Computed values

Compound; Space group; System; Functional; Remark; Result
Cl_O defect in a-In-Ga-O (In/Ga = 1/5); -; O site, d(O–Ga) = 1.85, 1.86 Å and d(O–In) = 2.18 Å in the pristine structure, EF = E_CBM, chemical potentials from ½Cl2 and ½O2; HISS; "a learned potential made the glass; not checked against measurements; one site in one model; includes a lasting rearrangement of the glass"; formation energy (charge -1) 3.36 eV
amorphous phase of In-Ga-Zn-O with 1:1:2 cation stoichiometry; -; "Zn atom (neighbours O at 1.86, 1.94 and 2.24 Å; H at 1.69 Å; nearest metal Ga at 2.77 Å; 1.69 Å from the defect) at an O vacancy holding one H (charge 0; as H on metal; the missing O was bonded to 1 In and 3 Zn; nearest metals Zn at 1.7 Å, In at 1.9 Å, Zn at 2.1 Å, Zn at 2.6 Å and Zn at 3.5 Å)"; r2SCAN; "a learned potential made the glass; it may ionize in a larger cell; this form is never the stable one in HSE06"; "net s spin on the atom (in its PAW sphere) -0.004 electrons; net p spin on the atom (in its PAW sphere) 0.002 electrons; net d spin on the atom (in its PAW sphere) 0.020 electrons"
Si(110), with one H on each top Si atom, then modified (added H: 4.8 per nm²); -; recoil ejection of SiH3 from the surface, kick along the outward normal to the group SiH3 as a whole, which has 1 Si-Si bond to the surface and whose Si lies 0.97 Å below the highest atom, 1.25 nm² cell at 0 K, one trajectory after a recoil of 4.104 eV; r2SCAN molecular dynamics; -; "magnetic moment within the SiH3's atomic spheres (at 11.73 fs) 0.00 μB; magnetic moment within the SiH3's atomic spheres (at 21.92 fs) 0.00 μB; magnetic moment within the SiH3's atomic spheres (at 37.24 fs) 0.00 μB; magnetic moment within the SiH3's atomic spheres (at 55.31 fs) 0.00 μB; magnetic moment within the SiH3's atomic spheres (at 79.51 fs) 0.25 μB"
the reaction Al(acac)(CH3)* → Al(acac)* + CH3* on Mo(321); -; acac: acetylacetonate; optB88-vdW//rev-vdW-DF2; this method puts whole depositions too far uphill; reaction energy (each species adsorbed separately) -0.51 eV
amorphous phase of In-Ga-Zn-O with 2:2:1 cation stoichiometry; -; "In atom (with a share of the trapped electrons; neighbours O at 2.17, 2.18, 2.23, 2.27 and 2.60 Å; nearest metal Ga at 2.61 Å; 3.3 Å from the defect) at interstitial H (charge -1; as a hydroxyl; nearest metals Ga at 2.3 Å, In at 2.6 Å, In at 2.7 Å, Ga at 2.7 Å and In at 2.9 Å)"; LAK ΔSCF on r2SCAN geometries; "not checked against measurements; a learned potential made the glass; the structure isn't a minimum in HSE06; metals trap two of the electrons, and in HSE06 such forms are almost never as stable as charge +1; without the cell's charged background, about 0.2 eV higher per unit of positive charge"; core-level In 3d binding-energy shift (relative to its element's mean in the defect-free film) -0.47 eV
isolated neutral Zn–Mo atom pair; -; lowest state found, impact parameter b = 0, vs. Ecm; scalar-relativistic Hartree-Fock; not checked against measurements; "distance of closest approach (at 1000 eV) 0.610 Å; distance of closest approach (at 3000 eV) 0.4329 Å"
clean Si-Co-Si trilayer-terminated CoSi2(111); -; "surface Si atom (bonded to 3 Co, and to N of the adsorbate; 0.2 Å above the adsorbate-free surface's top heavy atom) beside intact adsorbed NH, coverage 0.91 × 10¹⁴ cm⁻²"; RPBE ΔSCF on r2SCAN+rVV10 geometries; "its lab check passed, but had no case like this; a bond of the surface opens"; "core-level Si 2p3/2 binding energy (from the Fermi level, calibrated to one measured line) 99.55 eV; core-level Si 2p3/2 binding-energy shift (relative to the substrate's own line) 0.06 eV"
amorphous oxide of In and Ga in the atomic ratio 1:1; -; "O atom (bonded to 2 In and 2 Ga; 3.31 Å from the defect) at an O vacancy holding two H (charge 0; as two H on metals; the missing O was bonded to 1 In and 2 Ga; nearest metals Ga at 1.9 Å, Ga at 2.0 Å, In at 2.2 Å, In at 3.2 Å and Ga at 3.2 Å)"; r2SCAN; "not checked against measurements; a learned potential made the glass; with the core hole its sign may differ"; "initial-state O 1s binding-energy shift (relative to its element's mean in the defect-free film) 0.61 eV; initial-state O 1s binding-energy shift (relative to the same atom without the defect) -0.06 eV"
isolated neutral Br–La atom pair; -; lowest-energy state found, with respect to the isolated atoms; scalar-relativistic r2SCAN; not checked against measurements; "interaction energy (0.3 Å apart) 11394.8 eV; interaction energy (0.35 Å apart) 7737.8 eV; interaction energy (0.4 Å apart) 5292.4 eV; interaction energy (0.45 Å apart) 3747.0 eV; interaction energy (0.5 Å apart) 2750.1 eV; interaction energy (0.6 Å apart) 1589.0 eV"
isolated neutral Ge–Lu atom pair; -; lowest-energy state found, with respect to the isolated atoms; scalar-relativistic r2SCAN; not checked against measurements; "interaction energy (0.35 Å apart) 7956.2 eV; interaction energy (0.4 Å apart) 5361.9 eV; interaction energy (0.45 Å apart) 3749.1 eV; interaction energy (0.5 Å apart) 2692.5 eV; interaction energy (0.6 Å apart) 1442.2 eV; interaction energy (0.7 Å apart) 788.6 eV"
isolated Ru adatom on W(110) whose top layer contains Ir at a fraction of 1/4; -; -; r2SCAN+rVV10; "this method missed its lab check on metal adatoms; the added element's arrangement is assumed"; adsorption energy from the free atom (negative if bound) -6.479 eV
4H-SiC; -; silicon-site rhodium, 4H phase, 1×10²⁰ cm⁻³ defects on Si h sites, charge state +1, at 300 K, within the RTA, without free-carrier scattering; HSE06 (partly with r2SCAN force constants) + T-matrix and Boltzmann transport; "the same calculation in r2SCAN missed its lab check on dopants that give free carriers; the defect's scattering is probably a little low; from a small supercell, whose images affect the defect strongly"; "phonon frequency (below which 50% of the heat is carried) 2.6 THz; phonon mean free path (below which 50% of the heat is carried) 1300 nm"
the gas-phase reaction MoF6 + Si(OH)(NH2)3 → Mo(OSi(NH2)3)F5 + HF; -; "second reactant: a molecular model of a silanol on nitride; surface modeled: silicon nitride"; r2SCAN-D4//ωB97X-D3(BJ); not checked against measurements; reaction enthalpy at 298 K -33.0 kJ/mol
bare Ru(0001); -; "reaction Ru(cymene)(chd) → C16H21Ru* + H* (by C-H scission; Ru(cymene)(chd) = (1,3-cyclohexadiene)(p-cymene)ruthenium) at a full inhibitor layer of aniline (bound by aniline → C6H6N* + ½ H2; 1.9 per nm²), 1.57 nm² cell, gas at 10 Pa"; transition-state theory on rev-vdW-DF2//r2SCAN+rVV10; "not checked against measurements; assumes that the H is carried off; with estimated vibrations"; "log10 of the net rate per site in s⁻¹, ignoring competing reactions (150 °C) 0.3; log10 of the net rate per site in s⁻¹, ignoring competing reactions (250 °C) -0.3; log10 of the net rate per site in s⁻¹, ignoring competing reactions (350 °C) -0.7"
O vacancy near the interface of SiO2 on Si3N4; -; 0.2 Å from interface 2 in a-SiO2, coordinated by 2 Si; HSE06; "one site in one model; the defect moves or rebonds away from this site"; "net spin moment (charge state +1) 1 μB; shortest distance across the vacancy, Si-Si (charge state +1) 3.11 Å; largest Hirshfeld spin of one atom, on Si (charge state +1) 0.63 μB"
the gas-phase insertion Pt(CH3)3Cp + SiH2 → Pt(SiH2CH3)(CH3)2Cp; -; -; ωB97M-V//ωB97X-D3(BJ); this method missed its lab check on transition metals' reaction enthalpies; "reaction enthalpy at 298 K -349.1 kJ/mol; Gibbs energy of reaction at 100 °C and 1 bar -283.7 kJ/mol; Gibbs energy of reaction at 200 °C and 1 bar -266.2 kJ/mol; Gibbs energy of reaction at 300 °C and 1 bar -248.7 kJ/mol; Gibbs energy of reaction at 400 °C and 1 bar -231.4 kJ/mol"
substitutional Li on the Ti site in amorphous TiN; -; site-averaged; PBEsol on r2SCAN geometries; "not checked against measurements; a learned potential made the glass; some hops end in hardly any well; sites were chosen for an easy hop of the host's atom"; "barrier to hop into a neighbouring Ti vacancy 0.16 eV; activation energy of the vacancy hop relative to Ti's own (barrier difference less binding) -0.91 eV"
gaseous W(NMe2); -; name: (dimethylamido)tungsten; B2GP-PLYP-D3(BJ)//ωB97X-D3(BJ); not checked against measurements; "vertical ionization energy 6.45 eV; adiabatic ionization energy 6.41 eV; vertical electron affinity 0.08 eV; adiabatic electron affinity 0.27 eV"
reaction TaCl5(g) + 13/2 Si2Cl6(g) → TaSi2(s) + 11 SiCl4(g); -; -; RPBE//rev-vdW-DF2; this method missed its lab check, putting depositions too far uphill; "electronic reaction energy -1.78 eV; reaction free energy with each gas at 1 bar (200 °C) -3.57 eV; reaction free energy with each gas at 1 bar (300 °C) -3.89 eV; reaction free energy with each gas at 1 bar (400 °C) -4.19 eV"
gas-phase reaction LaCp2(hmds) → LaCp2 + hmds; -; hmds: bis(trimethylsilyl)amido; ωB97M(2)//PBE0-D3(BJ); not checked against measurements; bond dissociation enthalpy at 298 K 473.6 kJ/mol
cobalt at the coincidence-lattice interface between the (0001) face of Ru and the (001) face of TiN; -; one solute atom per 1.01 nm², with TiN strained 3.1% and -0.2% to fit a 16:11 surface-cell match at 4.3° rotation; r2SCAN; "this method missed its lab check; an idealized interface, with no sites tried inside the TiN"; "Rice-Wang change in the work of separation per solute atom (negative if embrittling) (solute on the TiN fracture surface) 2.84 eV; change in the work of separation per area (solute on the TiN fracture surface) 0.45 J/m²"
bixbyite In2O3; #206; oxygen-site nitrogen neighboring oxygen-site nitrogen, charge +1, spin 1/2, about C2 symmetry, nucleus: In with 5 O at 2.17 to 2.20 Å and 1 N at 2.28 Å, 2.28 Å from the atom with the most spin, mean of 2 alike; PBEsol on HSE06 geometries; -; "quadrupole coupling eQVzz/h of ¹¹⁵In 116 MHz; net spin on the atom (in its Voronoi cell) 0.004 electrons"
fluorinated (10-10) facet of wurtzite-phase ZnO carrying 11.9 F per square nanometre; -; reaction Zn(NH3)* + NH3(g) → Zn(NH3)2* at a top Zn atom (originally bonded to 4 F and 1 O), lateral cell area of 1.34 nm²; HSE06-D3(BJ)//r2SCAN+rVV10; "not checked against measurements; the surface is metastable, as it has a lower form"; reaction energy of the ligand's uptake -1.24 eV
the reaction CHCHO* → HCO* + CH* on Rh(111); -; -; non-spin-polarized r2SCAN+rVV10//rev-vdW-DF2 in VASP; "the same calculation in rev-vdW-DF2 missed its lab check; these minima needn't be the lowest"; "forward barrier from the local minimum just before the transition state 0.539 eV; reverse barrier from the local minimum just after the transition state 0.876 eV"